Computed values

At the r2SCAN+rVV10 level, ordered CsCuCdSe1.5S0.5 (Cm, #8) (remark: doubtful: the cell and its end members may not have kept one structure) shows a mixing enthalpy with respect to Cmme CsCuCdSe2 and Cmme CsCuCdS2 of 1.586 meV atom⁻¹.